{"formula": "polar orthorhombic (Pca21) Hf0.5Zr0.5O2 with Al on 18.8% of the cation sites and compensating vacancies on 4.69% of the O sites", "case": "stress-free, one quasi-random Hf13Zr13Al6O61 cell", "xc": "HSE06", "remark": "not checked against measurements", "isotropic aggregate bulk modulus, (KV + KR)/2 [GPa]": 134, "Hill-averaged shear modulus [GPa]": 85}
{"formula": "one Nb adatom on free-standing monolayer 1H-MoS2 with a 21.8° pentagon-heptagon tilt boundary containing Mo-Mo bonds", "xc": "HSE06+rVV10 on r2SCAN+rVV10 geometries", "remark": "the same calculation in r2SCAN+rVV10 missed its lab check", "E_ads at the most favorable site, referenced to the isolated atom, positive for binding [eV]": 7.01, "energy of the transition state for crossing the sheet, with the free atom as zero [eV]": -5.99, "energy at the global minimum site vs. adatom on the pristine sheet [eV]": -4.32, "energy at the top of the pass-through path measured from the adatom state on the pristine monolayer [eV]": -3.30}